[r2SCAN+U] Gd1 O3 Ti1 [Pnma]: energy of formation = -3.55 eV/atom
[r²SCAN] rock-salt CaO, spin-unpolarized: energy of formation = -3.22 eV/atom; vs observed: CaO (Fm-3m): formation enthalpy -636 kJ/mol (298 K)
[r²SCAN] In5 Ir2 [C2/c]: energy of formation = -0.26 eV/atom
[r2SCAN+U+rVV10] Ge3 Mn2 O8 [C2/m]: energy of formation = -1.98 eV/atom
[r2SCAN+rVV10] Br8 Mg1 Sn3 [R-3m]: energy of formation = -0.99 eV/atom
[r²SCAN] N1 Sn1 Zr3 [Cmcm]: energy of formation = -1.14 eV/atom
[r2SCAN+U] Cr7 O48 Sb8 Sr16 Ti1 [I4/m]: energy of formation = -2.65 eV/atom
[r²SCAN] Ag1 F48 Ru8 Sr7 [P-1]: energy of formation = -2.74 eV/atom
[r²SCAN] HfTaSi [Fmmm]: energy of formation = -0.70 eV/atom
[r2SCAN+rVV10] Ba1 Hg1 Mg11 [C2/m]: energy of formation = -0.10 eV/atom
[r2SCAN+rVV10] Cu2 Na1 Nb1 S4 [Ama2]: energy of formation = -0.87 eV/atom
[r²SCAN] Pb3 Th5 [P6_3/mcm]: energy of formation = -0.39 eV/atom
[r²SCAN] As12 La5 Ru19 [P-62m]: energy of formation = -0.59 eV/atom
[HSEsol] Cd16 Hg1 S8 Se16 Zn7 [Pm]: energy of formation = -0.76 eV/atom
[r²SCAN] Sc4SeS2 [Cmcm]: energy of formation = -1.69 eV/atom
[HSE] double perovskite Ba2YSbO6: energy of formation = -2.76 eV/atom
[r2SCAN+rVV10] N10 Si7 Sr1 [Pc]: energy of formation = -1.37 eV/atom
[r²SCAN] Fe5 Ga1 [Cmmm]: energy of formation = -0.07 eV/atom
[r²SCAN] SrYGa3O7 [Cmm2]: energy of formation = -2.67 eV/atom
[r²SCAN] Ge1 La1 [Pnma]: energy of formation = -0.93 eV/atom
[r2SCAN+rVV10] La4Ru [I41/amd]: energy of formation = -0.21 eV/atom
[r²SCAN] Ac1 Al12 [I4/mmm]: energy of formation = -0.11 eV/atom
[r²SCAN] F1 O5 Ti1 Tl1 W1 [Ima2]: energy of formation = -2.57 eV/atom
[HSE] Al1 Bi8 In3 Nb4 O28 [P2/m]: energy of formation = -1.81 eV/atom
[r²SCAN] B8 F32 Ga7 In1 [I-42m]: energy of formation = -2.62 eV/atom
[r²SCAN] Sc3 Si1 Te2 [R-3m]: energy of formation = -1.19 eV/atom
[r2SCAN+U] V2SiO5 [Fddd]: energy of formation = -2.75 eV/atom
[r²SCAN] Ga1 K2 Na1 P2 [Ibam]: energy of formation = -0.60 eV/atom
[r²SCAN] Ge2 Ir1 La3 [Pnma]: energy of formation = -0.95 eV/atom
[HSE] Ag2 Cd1 S2 Se2 Si1 [Pc]: energy of formation = -0.54 eV/atom
[r2SCAN+rVV10] Ca2 Cl1 N1 [R-3m]: energy of formation = -1.90 eV/atom
[r²SCAN] Co1 Ni2 Sc6 [Immm]: energy of formation = -0.26 eV/atom